Simulation summary

## zirconium silicate (ZrSiO4) (space group #141), Ge at an interstitial site (Ge_i), at the global minimum of its migration energy profile
r²SCAN results
remark: a rival form or path lies close; not checked against measurements
lowest eigenvalue of the elastic dipole tensor in charge state 0 (positive for lattice expansion): 13.2 eV
intermediate eigenvalue of the elastic dipole tensor in charge state 0 (positive for lattice expansion): 19.1 eV
largest principal value of the elastic dipole tensor in charge state 0 (positive for lattice expansion): 26.2 eV

## monoclinic zirconium dioxide (space group #14), Tc incorporated on the Zr sublattice (Tc_Zr), spin magnetic moments of 2 and 1 μB in charge states -3 and -4, respectively, metastable in charge state -3
HISS results
remark: one charge is never the lowest (negative U); the host also self-traps holes; such values missed their lab check
vertical emission energy for radiative hole capture at charge state -4: 4.12 eV

## SiF4* → SiF3* + F* on the Si-terminated Mo5Si3(110) surface
rev-vdW-DF2 results
d(Si–F) at the transition state for the bond being cleaved: 1.73 Å
transition-state imaginary-mode wavenumber with immobile slab atoms, sign dropped: 70 cm^-1
Bader charge on the adsorbate in the transition state (net): -0.37 e
zero-point energy correction to the forward activation energy: -0.03 eV

## a-InZnO (In:Zn = 1:5), In atom (bonded to 4 O; 3.79 Å from the defect) at interstitial H (charge -1; as a hydroxyl; nearest metals Zn at 2.5 Å, Zn at 2.5 Å, Zn at 2.6 Å, Zn at 2.7 Å and In at 2.9 Å)
r²SCAN results
remark: not checked against measurements; a learned potential made the glass; it may ionize in a larger cell; metals trap two of the electrons, and in HSE06 such forms are almost never as stable as charge +1; includes a lasting rearrangement of the glass; without the cell's charged background, about 0.2 eV higher per unit of positive charge; with the core hole its sign may differ
ΔE_B(In 1s, initial state) with respect to the pristine-film In average: 0.52 eV
ΔE_B(In 1s, initial state) with respect to the same site in the defect-free cell: 0.02 eV

## initially bare Nb(110), after adsorbing 3.3 O per nm², removal of one surface atom as Nb(g), 0.92 nm² cell
RPBE//r2SCAN+rVV10 results
remark: not checked against measurements; an upper bound
energy of removal at the most favourable site found, using surface ligands where any are needed: 7.59 eV

## α-cristobalite SiO2(101) with 4.9 single silanols per nm², C atom (in C2H6Ga; bonded to 3 H and C) of the adsorbed product of the step O-GaEt2* → O-GaHEt* + CH2=CH2 (earlier: GaEt3 binds at O-H and loses Et as C2H6), coverage 0.61 per nm²
r2SCAN ΔSCF on r2SCAN+rVV10 geometries results
remark: not checked against measurements; the product may have lower forms
C 1s XPS chemical shift vs. C bonded to 3 H and one C in gaseous TEGa: -0.41 eV
initial-state part of the C 1s shift (relative to C bonded to 3 H and C in gaseous GaEt3): 0.21 eV
final-state contribution to the C 1s core-level binding-energy shift relative to C bonded to 3 H and C in gas-phase GaEt3: -0.62 eV

## IGZO (InGaZnO4) (space group #10), O-O pair (O_i–O_i), ordered-cation model, N↑ − N↓ equivalent to 1 μB at q = -1 and 0 μB at q = -2
HISS results
remark: one charge is never the lowest (negative U); the pair isn't bound at some charges; from an extrapolated curve; such barriers missed their lab check, and real ones can be far lower
classical barrier for hole capture at charge state -2 (configuration-coordinate diagram): 0.35 eV

## Mo_6 adsorbed on pristine β-Si3N4(0001), most favorable adsorption geometry found, cluster unreacted with the surface
rev-vdW-DF2 results
remark: the same calculation in r2SCAN+rVV10 missed its lab check; an atom lies within the surface; the intact adatom is only metastable; a cluster reacted with the surface in this method; the surface is metastable, as it has a lower form; the flat form isn't level
energy per atom to break the cluster up completely into isolated adatoms on the surface: -0.03 eV
energy to remove one atom from the cluster as an isolated adatom: -0.04 eV

## the reaction Ti(C6H6)2(g) + 3 SiH2Cl2(g) → TiSi(s) + 2 C6H6(g) + 2 SiHCl3(g) + 2 H2(g)
RPBE//rev-vdW-DF2 results
remark: this method missed its lab check, putting depositions too far uphill
electronic energy of reaction: -1.95 eV
Gibbs free energy of reaction at 200 °C and 1 bar partial pressure of each gas: -2.98 eV
Gibbs free energy of reaction at 300 °C and 1 bar partial pressure of each gas: -3.18 eV
Gibbs free energy of reaction at 400 °C and 1 bar partial pressure of each gas: -3.39 eV

## amorphous phase of In-Ga-Zn-O with 3:1:1 cation stoichiometry, In atom (bonded to 5 O at 2.12 to 2.22 Å), quenched structure 5, no defects
r2SCAN with semicore states results
remark: such values missed their lab check, which had only other elements; a learned potential made the glass
¹¹⁵In nuclear quadrupole coupling constant (C_Q): -217 MHz

## Si(100)-(2×1) with 0.5 ML OH and 0.5 ML H (one of each on every dimer, OH all on one side of the row), band of the antisymmetric Mo-O stretch of O bonded to Mo (one mode per cell) at the reacting site before the step O-H* + O-MoO2Cl* → (O)2MoO2* + HCl (earlier: MoO2Cl2 binds at O-H and loses Cl as HCl), supercell cross-section 1.2 nm²
r2SCAN+rVV10 results
vibrational frequency in the harmonic approximation: 962 cm^-1
harmonic freq. (deuterated, H → D): 962 cm^-1

## amorphous phase of In-Ga-Zn-O with 2:3:1 cation stoichiometry, Ga atom (bonded to 5 O; 3.99 Å from the defect) at an O vacancy with one H 2.5 Å away (charge -1; as H on metal; the missing O was bonded to 2 In, 1 Ga and 1 Zn; the metals nearest to the vacant site are In at 1.6 Å, Ga at 1.7 Å, Zn at 2.3 Å, In at 2.6 Å and In at 3.5 Å)
LAK on r2SCAN geometries results
remark: such values missed their lab check; a learned potential made the glass; metals trap two of the electrons, and in HSE06 such forms are almost never as stable as charge +1; the sign means little, as η is near 1
C_Q(⁷¹Ga): 12.6 MHz

## boron phosphide (BP) (space group #216), N substituting for P at the P core of a 30° Shockley partial, Burgers vector 1/6⟨112⟩, line along ⟨110⟩, glide plane (111), core structure: glide set, with its core atoms paired along the line, one defect per 12.8 Å of line
HSE06 on r2SCAN geometries results
remark: not checked against measurements
equilibrium charge state q at the dislocation core for E_F = E_VBM + E_g/2: -1 e
lowest-formation-energy charge state in the bulk crystal, E_F at midgap: 0.00 e

## intermediate in the Ir(SiHCl2)(CO)3 + HCl channel of the gas-phase IrCl(CO)3 + SiH2Cl2 reaction, singlet state, reacting bonds present: old Ir–Cl and new Ir–Si only
r2SCAN-D4//ωB97X-D3(BJ) results
remark: not checked against measurements
H_rel (298 K, separated reactants as zero): -67.2 kJ mol⁻¹

## cubic scandia, Si at an interstitial site (Si_i)
r2SCAN with HSE06 band edges results
remark: a lower state may be missing; a charge may not be stable
ZPL for capture of a valence-band hole (initial charge state +1): 4.41 eV
d_FC (hole capture, initial charge state +1): 0.95 eV
mean phonon energy ħω for hole capture at q = +1: 67 meV
HR factor S, lower limit (h⁺ capture, charge state +1): 14.2
classical barrier for nonradiative hole capture in charge state +1: 3.18 eV
300 K emission peak width (FWHM) for capture of a VBM hole by the +1 charge state: 0.64 eV

## 4H-SiC (P63mc) with Mg on 1.56% of the C sites (7.6×10²⁰ cm⁻³), periodic array of neutral dopants, site beside 4 Si (hexagonal), at the undoped r2SCAN lattice, site symmetry m, no spin-orbit coupling
TASK on r2SCAN geometries results
remark: not checked against measurements; another form is close in energy, and other methods may prefer it
theoretical centre of gravity of the majority-spin impurity band in the band gap above the top of the valence band: 1.56 eV
theoretical lower edge of the spin-up (majority) impurity band in the bandgap relative to E_V: 1.27 eV
theoretical highest energy of the dopant-induced gap band in the majority spin channel with respect to the VBM: 1.84 eV
filling fraction of the dopant-induced majority-spin band in the gap: 100 %
dopant (Mg) contribution to the spin-majority defect band in the gap: 5 %
in-gap IB weight on the NN atoms of Mg (majority spin, ↑): 38 %

## gas-phase dissociative ionization e⁻ + BMe2(NEt2) → BMe2⁺ + NEt2 + 2 e⁻
CCSD(T)//ωB97X-D3(BJ) results
remark: not checked against measurements
thermochemical reaction threshold ΔE(0 K): 11.40 eV

## germanium nitride (Ge3N4) (space group #176), isostructural with β-Si3N4, [2-1-10] tensile strain under uniaxial stress conditions
r²SCAN results
true axial stress σ_t under 1% tensile strain: 2.04 GPa
true axial stress σ_t under 2.5% tensile strain: 5.75 GPa
true axial stress σ_t under 5% tensile strain: 11.7 GPa
true axial stress σ_t under 7.5% tensile strain: 17.7 GPa
true axial stress σ_t under 10% tensile strain: 23.6 GPa
true axial stress σ_t under 12.5% tensile strain: 28.9 GPa

## shorted FeCAP made of (001)-oriented Pca21 Hf0.5Zr0.5O2 and W(110) electrodes, N = 8 cation planes, ordered solid solution, bcc W coherently strained to the film, abrupt single-domain slab, P measured from cubic Fm-3m fluorite, one monolayer of Ru in place of the top electrode's first plane, polarized away from the top interface
LDA on r2SCAN+rVV10 geometries results
remark: not checked against measurements
normal component of the electric field within the film (negative if directed against the polarisation): 0.3 MV/cm

## scandium-doped wurtzite ZnO (8.33% of the cation sites) with 4.17% compensating cation vacancies, 0 GPa, one Zn42Sc4O48 quasirandom supercell, spatially uniform +P to −P switching through P6_3/mmc
DFT-LDA results
remark: the same calculation in r2SCAN+rVV10 missed its lab check; real films switch at far lower fields
theoretical intrinsic coercivity from the steepest slope of the polarization-reversal path, forward: 11.4 MV/cm
E_c,int from the path's maximum slope, backward direction: 11.4 MV/cm

## amorphous phase of In-Ga-Zn-O with 1:2:1 cation stoichiometry, O atom (bonded to 3 Ga at 1.84 to 1.98 Å), quenched structure 8, no defects
LAK on r2SCAN geometries results
remark: such values missed their lab check; a learned potential made the glass
oxygen-17 quadrupolar coupling C_Q: 4.37 MHz

## the reaction Hf(N(CH3)2)2(Cp)* → Hf(N(CH3)2)2* + (Cp)* on Hf/N-terminated HfN(100)
harmonic transition-state theory on rev-vdW-DF2 results
remark: this method missed its lab check on barriers; the barrier may be too low, as DFT didn't follow the whole path; a much lower path may exist; DFT didn't follow the whole path
log10 of the forward rate coefficient in s⁻¹ at 200 °C: 1.3
log10 of the forward rate coefficient in s⁻¹ at 300 °C: 3.3
log10 of the forward rate coefficient in s⁻¹ at 400 °C: 4.8
log₁₀(k_−1/s⁻¹), reverse step, per site with θ = 1 for each reacting adsorbate, T = 300 °C: 2.5

## molybdenum mononitride (MoN) (space group #62), Os incorporated on the N sublattice (Os_N), rich limits from the elemental reference phases or the onset of spontaneous vacancy formation, neglecting secondary compound phases
RPBE on r2SCAN geometries results
remark: not checked against measurements; the perfect host can distort, which makes this less sure
dissolution energy of Os from bulk Os (Mo-rich): 6.61 eV
dissolution energy of Os from bulk Os (N-rich): 7.05 eV

## Al diffusion along the bcc-Mo Σ13 (510)[001] symmetrical tilt grain boundary
GGA-PBEsol results
remark: the same calculation in r2SCAN missed its lab check
segregation energy from the Mo lattice interior, most stable bulk site as reference (negative = stable segregation): -0.25 eV